DFT (PBEsol) predicts that IrSi [P4/nmm, no. 129] has a softest optical mode frequency at q = 0 (negative if unstable) of 87.77 cm^-1.